Calculated properties

## titanium cluster (n = 2) on a bare TaN(100) substrate in the distorted cubic phase, minimum-energy configuration found, non-reacted with the surface
RPBE results
remark: the same calculation in r2SCAN+rVV10 missed its lab check; rests on an intact structure that is metastable against reacting with the surface; a soft, vacancy-free slab, unlike the real crystal
binding energy per atom against isolated adatoms (positive if bound): 0.56 eV
energy to detach one atom as an isolated adatom: 1.11 eV
energy per atom relative to the bulk metal: 1.07 eV
binding energy per atom against free atoms (positive if bound): 3.74 eV

## the reaction SiI2N(C(CH3)(NCH3))(CH3)* → SiIN(C(CH3)(NCH3))(CH3)* + I* on Si-terminated NiSi2(111)
harmonic transition-state theory on RPBE//rev-vdW-DF2 results
remark: no saddle was found on the path
log10 of the forward rate constant in s⁻¹ (200 °C): 13.0
log10 of the forward rate constant in s⁻¹ (300 °C): 13.1
log10 of the forward rate constant in s⁻¹ (400 °C): 13.1
log10 of the backward rate constant in s⁻¹ (300 °C, per site at unit coverages): 6.9

## ordered Sc0.125Al0.875N (space group Cm), Ga at the Sc position, alloy with an ordered atomic arrangement
r2SCAN results
remark: this charge state isn't settled
distance from the Ga atom to its nearest neighbour, N (charge +1): 1.93 Å
displacement of the Ga atom from the lattice site (charge +1): 0.06 Å

## the gas-phase ion-pair formation e⁻ + Hf(NMe2)(OEt) → Hf(NMe2)⁺ + OEt⁻ + e⁻
PBE0-D3(BJ)//ωB97X-D3(BJ) results
remark: not checked against measurements
thermochemical threshold energy at 0 K: 9.39 eV

## formation of MoF5* and NH2* from Mo(NH2)F5* on the Mo/N-terminated (001) facet of β-phase Mo2N
r2SCAN+rVV10//rev-vdW-DF2 results
remark: the same calculation in rev-vdW-DF2 missed its lab check; may include the slab's own magnetism
activation barrier from the adsorbed reactant: 0.45 eV

## Si–O bond cleavage in SiF3-OSi(OH)3 (a cluster model of SiO2) by H2SO4 in aqueous solution, extra explicit H2O: 3, etchant: 1 mol/L, preassociated, mechanism: associative
ωB97M-V/C-PCM//B3LYP-D4 results
remark: this method missed its lab check
Gibbs energy of the reactant complex relative to the separated reactants (25 °C): 7.7 kJ/mol
Gibbs energy of the first intermediate relative to the separated reactants (adduct, 25 °C): 22.1 kJ/mol
Gibbs energy of the second transition state relative to the separated reactants (Si-O forms, 25 °C): 60.0 kJ/mol
Gibbs energy of the second intermediate relative to the separated reactants (adduct, 25 °C): 41.8 kJ/mol
Gibbs energy of the third intermediate relative to the separated reactants (adduct, 25 °C): 52.2 kJ/mol
Gibbs energy of the fourth transition state relative to the separated reactants (Si-O breaks, 25 °C): 62.3 kJ/mol

## In-Zn-O in the amorphous phase (In:Zn at. ratio 1:2), Zn atom (bonded to 4 O at 1.95 to 2.26 Å), sample 2, generated by quenching, no defect introduced
HSE06 on r2SCAN geometries results
remark: such values missed their lab check; a learned potential made the glass
quadrupole coupling C_Q of ⁶⁷Zn: 31.0 MHz

## fourth transition state in the aqueous cleavage of the Ta-O bond of TaO(OH)2-OTaO(OH)2 (a cluster model of Ta2O5) by two HF, 3 further explicit waters, etchant at 1 mol/L, its parts already together, a path on which the metal first binds the new group; at this point: 2 H transfers
B3LYP-D4/C-PCM results
Ta-O distance (bond to the leaving group): 2.013 Å
magnitude of the imaginary frequency: 281 cm-1

## reaction Al(iPr-amd)* → Al* + iPr-amd* on Co(0001), iPr-amd: N,N'-diisopropylacetamidinate
r2SCAN+rVV10//rev-vdW-DF2 results
remark: this method puts whole depositions too far uphill
reaction energy (each species adsorbed separately): 1.16 eV

## Si(100)-(2×1) with one OH and one H on each dimer, all OH on the same side of the dimer row, etch step (*Si)2(*SiH)Si(OH) + HCl(g) → (*Si)(*SiH)SiCl(OH) + *SiH (HCl breaking the Si-Si back bond), periodic surface cell, 1.18 nm² in area
ωB97M-V//r2SCAN+rVV10 with a CCSD(T) cluster correction results
remark: r2SCAN+rVV10 missed its lab check on barriers; a lower path may exist
activation barrier (from the adsorbed state): 2.44 eV
transition-state energy (relative to the separated reactants): 2.00 eV
reverse barrier: 2.44 eV

## AlN, Si at the Al position, q = +1, n_def = 1 × 10²⁰ cm⁻³, no scattering by free carriers
r2SCAN + T-matrix and Boltzmann transport results
remark: this method missed its lab check on dopants that give free carriers; the defect's scattering is probably a little low
lattice thermal conductivity at 300 K (perpendicular to c): 317 W/(m K)
lattice thermal conductivity at 300 K (along c): 289 W/(m K)

## a-In–Ga–Zn–O with cation ratio In:Ga:Zn = 1:3:2, O atom (bonded to 2 Ga and 2 Zn; 2.69 Å from the defect) at interstitial H (charge +1; as a hydroxyl; nearest metals Zn at 2.5 Å, In at 2.5 Å, Ga at 2.5 Å, Zn at 2.6 Å and In at 2.7 Å)
r2SCAN results
remark: not checked against measurements; a learned potential made the glass; without the cell's charged background, about 0.2 eV higher per unit of positive charge; with the core hole its sign may differ
initial-state O 1s binding-energy shift (relative to its element's mean in the defect-free film): 0.92 eV
initial-state O 1s binding-energy shift (relative to the same atom without the defect): -0.24 eV

## hafnon (HfSiO4), N at the O position, charge 0, spin 1/2, about Cs symmetry, nucleus: Si with 3 O at 1.62 Å and 1 N at 1.71 Å, 1.71 Å from the atom with the most spin
r2SCAN on HSE06 geometries results
net spin on the atom (in its Voronoi cell): 0.010 electrons

## pair of neutral Cl and Bi atoms in vacuum, lowest electronic state found, positive when Bi carries the partial positive charge
scalar-relativistic r2SCAN results
dipole moment (2.2 Å apart): 1.48 D

## pair of neutral Li and Os atoms in vacuum, lowest electronic state found, positive when Os carries the partial positive charge
scalar-relativistic r2SCAN results
dipole moment (1.5 Å apart): -2.51 D
dipole moment (1.6 Å apart): -2.80 D
dipole moment (1.8 Å apart): -3.25 D
dipole moment (2 Å apart): -3.64 D

## Cl on O's site in amorphous In-Ga-Zn oxide (In:Ga:Zn = 1:2:1), charge -1, as a chloride ion, with two electrons trapped near it, with Cl bonded to Zn at 2.34 Å, Ga at 2.41 Å
r2SCAN results
remark: a learned potential made the glass; in a larger cell the conduction band may take its electrons
highest harmonic wavenumber of the defect's atoms, with the host held: 252 cm-1
Bader charge of that Cl: -0.66 e

## W(110) (bare) against a-Si3N4 terminated by NH2 at 4.3 per nm² and NH at 4.3 per nm², initial uptake of HfCl4 after the inhibitor acetylacetone (enol) (100 Pa; a full layer wherever it stays), partial pressure of the precursor: 10 Pa
transition-state theory on r2SCAN+rVV10 (no better than guessing on published processes) results
remark: this method missed its lab check on sticking probabilities; first steps on ideal surfaces, not a film's selectivity; one patch of a glass that a learned potential made; the limits are for a further step that takes 1 s or no time; the slab has a lower form; this approach missed its lab check on selectivity; uptake on Si3N4 may be too high; uptake on W(110) is rough
lower limit of log10 of the uptake rate on W(110) over that on Si3N4 (150 °C): -16.3
lower limit of log10 of the uptake rate on W(110) over that on Si3N4 (250 °C): -16.6
lower limit of log10 of the uptake rate on W(110) over that on Si3N4 (350 °C): -16.8
upper limit of log10 of the uptake rate on W(110) over that on Si3N4 (150 °C): -9.5
upper limit of log10 of the uptake rate on W(110) over that on Si3N4 (250 °C): -8.6
upper limit of log10 of the uptake rate on W(110) over that on Si3N4 (350 °C): -7.9

## ligand-exchange pathway from TaF5 + AlI3 to TaF4I + AlFI2 in the gas phase
ωB97X-D3(BJ) results
reaction entropy at 298 K and 1 bar: 20.1 J/(mol K)
zero-point contribution to the reaction enthalpy: 0.0 kJ/mol

## bare Mo(110), full inhibitor layer of phenol (bound by phenol → C6H5O* + ½ H2), 1.54 nm² cell, 2.6 molecules per nm²
RPBE//r2SCAN+rVV10 results
remark: r2SCAN+rVV10 missed its lab check on layers' densities and losses
mean reaction energy per molecule: -1.11 eV
reaction energy of putting back the most weakly held molecule: -0.37 eV

## Ta2Se3 (space group P21/m), r2SCAN structure, axes b < a < c
r2SCAN + SOC + Boltzmann transport with a constant mean free path results
remark: the same calculation in r2SCAN missed its lab check; a component's sign depends on the scattering that is assumed; so anisotropic that a polycrystal's value can lie far from the mean
ordinary weak-field Hall coefficient at 295 K (negative if electron-like) (averaged over directions): 9.37 ×10⁻¹⁰ m³/C

## gas-phase dissociation Ni(CO)2(PMe3) → Ni(CO)2 + PMe3
r2SCAN-D4//ωB97X-D3(BJ) results
remark: not checked against measurements
bond dissociation energy at 0 K: 1.77 eV

## the reaction C2H2* → 2 CH* on Ru/Si-terminated CsCl-type RuSi(110)
harmonic transition-state theory on optB88-vdW//rev-vdW-DF2 results
remark: the same calculation in rev-vdW-DF2 missed its lab check on barriers
log10 of the forward rate constant in s⁻¹ (200 °C): 0.9
log10 of the forward rate constant in s⁻¹ (300 °C): 3.1
log10 of the forward rate constant in s⁻¹ (400 °C): 4.6
log10 of the backward rate constant in s⁻¹ (300 °C, per site at unit coverages): 6.3
log10 of the reaction probability per collision from the gas (300 °C): -0.1

## bare Ru(0001), reaction Ti(NMe2)4 → Ti(NMe2)3* + NMe2* (Ti(NMe2)4 = tetrakis(dimethylamido)titanium) at a full inhibitor layer of (dimethylamino)trimethylsilane (bound by SiMe3(NMe2) → SiC5H14N* + ½ H2; 1.9 per nm²), 1.57 nm² cell
r2SCAN+rVV10 results
remark: the inhibitors move aside, over an unknown barrier
Bader charge of the reacting Ru atom at the transition state: -0.09 e
Bader charge of the reacting Ti atom at the transition state: 1.87 e
Bader charge of the reacting N atom at the transition state: -1.14 e

## SiC (4H polytype, (0001) surface, each top Si singly H-terminated), etch step (*C)2SiF2 + HF(g) → (*C)SiF3 + *CH (HF breaking the Si-C back bond; once the site has reacted with 1 HF), simulation box with 0.98 nm² in-plane area
HSE06-D3(BJ)//r2SCAN+rVV10 results
remark: r2SCAN+rVV10 missed its lab check on barriers; on the hexagonally stacked one of this polytype's two terraces
activation barrier (from the adsorbed state): 2.20 eV
transition-state energy (relative to the separated reactants): 2.00 eV

## quartz (SiO2) (space group P3221), Sn at the Si position complexed with F at the O position, defect charge 0, electron spin 1/2, point symmetry ~C1
PBEsol on HSE06 geometries results
net spin on all the F atoms: 0.00 electrons
net spin on all the O atoms: 0.52 electrons
net spin on all the Si atoms: 0.02 electrons
net spin on all the Sn atoms: 0.46 electrons

## α-Al2O3, Co interstitial defect, M_tot = 0 μ_B at q = -1, M_tot = 1 μ_B at q = -2
HSE06 results
remark: a lower electronic state was found; one vibration describes it poorly; from an extrapolated curve; such values missed their lab check
Huang Rhys factor (charge -2, from the geometry of charge -1): 65

## gaseous WCl5(OEt)
PBE0-D3(BJ) results
shortest W-Cl distance (centre to ligand): 2.292 Å
longest W-Cl distance (centre to ligand): 2.320 Å
W-O distance (centre to ligand): 1.810 Å
intrinsic atomic orbital charge on the central W: 1.48 e
Bader charge on the central W: 2.73 e

## the reaction cyclo[C(CH3)CH2CH2CH2CH2]* → cyclo[C(CH3)CH2CH2CH2CH]* + H* on Si-terminated PtSi(011) (axes b < a < c)
optB88-vdW//rev-vdW-DF2 results
remark: not checked against measurements
reaction energy (each species adsorbed separately): -0.29 eV

## low-density amorphous structure of InGaZnO4 at 4.75 grams per cubic centimetre, O atom (bonded to 1 In, 1 Ga and 2 Zn; 3.84 Å from the defect) at interstitial H (charge +1; as a hydroxyl; nearest metals Ga at 2.5 Å, In at 2.8 Å, In at 2.9 Å, In at 3.0 Å and In at 3.0 Å)
HSE06 on r2SCAN geometries results
remark: such values missed their lab check; a learned potential made the glass; includes a lasting rearrangement of the glass; the sign means little, as η is near 1
quadrupole coupling C_Q of ¹⁷O: 2.60 MHz

## a-In–Ga–Zn–O with cation ratio In:Ga:Zn = 2:2:1, Ga atom (bonded to 5 O at 1.91 to 1.98 Å), sample 4, generated by quenching, no defect introduced
r2SCAN with semicore states results
remark: such values missed their lab check; a learned potential made the glass
quadrupole coupling C_Q of ⁷¹Ga: -16.0 MHz

## Al3Ru2 (space group I4/mmm), Ti at the Al position, 2a sublattice of Al
r2SCAN results
remark: not checked against measurements
formation energy relative to that of Ti's most stable site (extreme Ru-rich limit, where a native defect costs no energy): 0.00 eV
formation energy relative to that of Ti's most stable site (extreme Al-rich limit, where a native defect costs no energy): 0.00 eV
formation energy relative to that of Ti's most stable site (chemical potentials midway between their two extremes): 0.00 eV

## reaction Al(CH3CH(CH2)CH3)2(CH3O)* → Al(CH3CH(CH2)CH3)(CH3O)* + CH3CH(CH2)CH3* on Al-terminated Al3Ta(110)
rev-vdW-DF2 results
remark: the path may not begin at the reactant's pose
Al-C distance in the transition state (breaking bond): 2.45 Å
magnitude of the transition state's imaginary frequency (rigid slab): 33 cm-1
net Bader charge on the adsorbate in the transition state: -0.88 e
zero-point correction to the forward barrier: 0.02 eV